DFT results

When orthorhombic PHF4 (space group Cmcm) is calculated with BSE on r²SCAN, the linear dichroism of the P K edge is 1.59 Mb and the depth of the P K edge's first peak under the conduction band by the Bethe-Salpeter equation is 6.5 eV.
We ran BSE on r²SCAN on PF3 (space group Pnma) and found that its linear dichroism of the P K edge is 1.56 Mb and its depth of the P K edge's first peak under the conduction band by the Bethe-Salpeter equation is 6.7 eV.